## In2Ga4As3Sb3 (P31m), Sn substituting for As, 1 in 9
HSE06 results
remark: doubtful: it includes the strain energy of another functional's geometry
substitution energy: 1.61 eV

## titanium gallium nitride Ti₃Ga₂N (P4₁32, cubic)
optB88-vdW results
remark: doubtful: it includes the strain energy of another functional's geometry
energy of formation: -1.03 eV per atom

## Sc₃AsTe₃ (P2₁/m, monoclinic), neutral V_{Sc} (next to 1 As and 5 Te), 28-atom supercell
r²SCAN results
density of states within about 0.4 eV of the Fermi level: 0.325 states/eV per atom

## SrAu₃Sn₂ intermetallic (C2/m, monoclinic), (100)-oriented surface, d_slab = 8.3 Å
r²SCAN results
mean distance to the nearest neighbour: 2.803 Å
distance between the film's outermost nuclei: 7.233 Å
shortest distance between two atoms: 2.684 Å

## tavorite LiFeSO₄F, vanadium atom occupying a sulfur lattice site, 1 of 4 replaced
HSE06 results
theoretical gap between filled and empty levels: 0.172 eV
net spin moment of the cell: 1 μB
largest spin moment on one atom: 3.975 μB

## α-KLuW₂O₈, neutral V_{Lu}, 48-atom supercell
r2SCAN+D3(BJ)-ATM results
net spin moment of the cell: 3 μB
largest spin moment on one atom: 0.667 μB

## yttrium copper arsenide YCu₂As₂ (P3̄m1, trigonal), (112̄0)-oriented surface, d_slab = 8.1 Å
GGA-PBEsol results
surface energy: 1.02 J/m²

## AgCu₃ intermetallic (R3̄m, rhombohedral), (112̄0)-oriented surface, d_slab = 6.6 Å
AM05 results
remark: doubtful: it includes the strain energy of another functional's geometry
surface energy: 1.62 J/m²